Compound, Symmetry, Method, ΔH_f [eV atom⁻¹]
PaO2Br, Cmcm, r2SCAN+rVV10, -3.25
CsFeO2, Ima2, r2SCANh, -1.85
PbTe2Tl2, No. 166, r2SCAN+rVV10, -0.34
Am2CN2O2, No. 164, r2SCAN, -1.94
HI2Na, No. 166, PBE, -0.61
Al2Mg3Ni2O8, No. 12, PBEsol, -2.29
B2O6TiZn, No. 148, r2SCAN, -2.61
CoFe4Pd2Rh, No. 139, r2SCAN, -0.08